Computed values

an As vacancy near the interface of pseudomorphic In0.5Al0.5As on In0.5Ga0.5As(001), 2.2 Å into the In0.5Al0.5As from interface 1, at a site bonded to 2 Al + 2 In by HISS (remark: one site in one model; shallow levels aren't counted) -> stable charge state for E_F from E_V to E_C in In0.5Ga0.5As 1 e
an O vacancy with added H near the interface of Al2O3 on As-terminated In0.5Ga0.5As(001), 5.2 Å into the amorphous Al2O3 from interface 1, the upper As-terminated (001) face of In0.5Ga0.5As against Al2O3 by TASK (remark: one site in one model; shallow levels aren't counted) -> stable charge state for E_F from E_V to E_C in In0.5Ga0.5As 1 e